| compound | symmetry | system | method | remark | result |
|---|---|---|---|---|---|
| TiSi | Pnma | 0.2 at.% excess Ti | RPBE + dilute-defect thermodynamics | the same calculation in r2SCAN missed its lab check on diffusion in compounds | c-axis effective activation energy for diffusion mediated by Si vacancies at 300 °C, E_f + Em 3.21 eV; c-axis effective activation energy for diffusion mediated by Ti vacancies at 300 °C, E_f + Em 6.89 eV; effective activation energy for divacancy-mediated diffusion along the c axis at 300 °C (formation + migration) 5.32 eV; effective activation energy of Si interstitial diffusion along the c axis at 300 °C (formation + migration) 7.00 eV |
| one adsorbed Al atom on an Cu(100) substrate | - | - | transition-state theory on r²SCAN+rVV10 | this method missed its lab check on barriers | Γ_hop per path in the easiest direction at 25 °C 2100 s⁻¹; Γ_hop per path in the easiest direction at 100 °C 170000 s⁻¹; Γ_hop per path in the easiest direction at 250 °C 2.5e+07 s⁻¹; Γ_hop per path in the easiest direction at 400 °C 4.1e+08 s⁻¹ |